First-principles data

With r2SCAN+rVV10, we obtain for a (1 1 0) slab of MgGeP2 (magnesium germanium phosphide) [No. 122] a depth of the conduction band minimum below the vacuum level in semilocal DFT of 3.93 eV and a semilocal ionisation potential IP = E_vac − EV of 5.51 eV.

Calculations on a (0 0 1) slab of CaZrO3 (calcium zirconate) [No. 63] with r2SCAN+rVV10 (remark: from the mean of two faces 0.8 eV apart; about 1.3 eV more on a face of like energy; the crystal distorts in a learned potential) yield a depth of the conduction band minimum below the vacuum level in semilocal DFT of 1.18 eV and a semilocal ionisation potential IP = E_vac − EV of 5.35 eV.